Simulation summary

At the optB88-vdW on rev-vdW-DF2 geometries level, an ordered monolayer of the amine C8H19N (R-NH2 → RNH2*, R = octyl) on bare Ni(111) surface (packing density 4.81 molecules/nm², 1 per supercell) (remark: not checked against measurements; noisy by about 0.05 eV) shows a work function of the uncoated surface of 5.38 eV.
According to optB88-vdW on rev-vdW-DF2 geometries, an ordered monolayer of the carboxylic acid C19H38O2 (R-COOH → RCOO* + ½ H2, R = octadecyl) on bare (001) facet of the β polymorph of Mo2N (packing density 5.54 molecules/nm², 1 per supercell) (remark: not checked against measurements; r2SCAN+rVV10's magnetism here may be an artefact; noisy by about 0.05 eV) has a work function of the uncoated surface of 4.15 eV.
According to rev-vdW-DF2, an ordered monolayer of the thiol C11H24OS (R-SH → RS* + ½ H2, R = 11-hydroxyundecyl) on bare Ag(111) surface (packing density 5.56 molecules/nm², 2 per supercell) (remark: not checked against measurements) has a work function of the uncoated surface of 4.77 eV.
At the optB88-vdW on rev-vdW-DF2 geometries level, an ordered monolayer of the phosphonic acid C6H6F9O3P (R-PO(OH)2 → RPO3H* + ½ H2, R = 1H,1H,2H,2H-perfluorohexyl) on bare Au(111) surface (packing density 2.75 molecules/nm², 1 per supercell) (remark: not checked against measurements; noisy by about 0.05 eV; without the herringbone reconstruction) shows a work function of the uncoated surface of 5.49 eV.